Calculated properties

HoCo3Cu2 (P6/mmm); r2SCAN; Ho 5d electron count per atom (filled states): 2.4; E$_F$-referenced center of mass of the occupied Ho 5d partial DOS: -2.84 eV; Co 3d electron count per atom (filled states): 7.8; E$_F$-referenced center of mass of the occupied Co 3d partial DOS: -2.41 eV; Cu 3d electron count per atom (filled states): 9.7; E$_F$-referenced center of mass of the occupied Cu 3d partial DOS: -3.48 eV
ZrTi$_2$NiPd$_3$As$_4$ (Pm); r2SCAN; closest Ni–As contact distance: 2.39 Å; closest Pd–As contact distance: 2.44 Å; closest Zr–As contact distance: 2.60 Å; closest Ti–As contact distance: 2.62 Å
Y$_3$Pd$_8$In (R3m); r2SCAN; reflectivity (450 nm): 55 %; reflectivity (550 nm): 56 %; reflectivity (633 nm): 57 %; reflectivity (650 nm): 57 %
Dy2InGe2 (P4/mbm); r2SCAN; spectral width of the indefinite-permittivity range: 0.00 eV; mean imaginary dielectric constant ε₂ due to interband transitions at wavelengths of 800 to 2500 nm: 28
Sr$_2$Ca$_5$Ag$_2$ (Cmce); r2SCAN; V/N: 38.8 Å3/atom
Au4In2Ga (Cmcm); r2SCAN; maximum ρλ over the transport axes: 20.5 ×10⁻¹⁶ Ω m²
RhNbO$_4$ (Cmmm); r2SCAN; ratio of bulk modulus to shear modulus: 3.34; P-wave velocity V$_P$: 7.33 km s⁻¹; transverse elastic wave velocity v$_t$: 3.39 km s⁻¹; v$_m$: 3.82 km s⁻¹; Debye characteristic temperature: 509 K; minimum lattice thermal conductivity: 1.6 W/(m·K)
PdCu$_4$Zn (C2/m); r2SCAN; mean atoms-in-molecules (AIM) basin volume for Pd: 15.9 Å³; mean atoms-in-molecules (AIM) basin volume for Cu: 11.7 Å³; mean atoms-in-molecules (AIM) basin volume for Zn: 11.5 Å³
rock-salt LaSe; r2SCAN+rVV10; abs. cross section per particle volume (small sphere in water, 400–700 nm): 36 μm²/μm³; abs. cross section per particle volume (small sphere in water, 700–1350 nm): 19 μm²/μm³
CoFe$_5$(PO$_4$)$_6$ (R3); r2SCAN+U; shear modulus μ: 54.4 GPa; Young's modulus (Y): 146 GPa; Poisson's ratio (μ): 0.34; crystal density: 3.54 g/cm3; bulk modulus of elasticity: 153 GPa; universal elastic anisotropy index: 0.23
Ba$_2$Zn(PO$_4$)$_2$ (C2/m); HSE06; calculated E$_{gap}$: 5.43 eV
Nb$_2$RuPd (P4/mmm); r2SCAN; formation energy: -0.26 eV atom⁻¹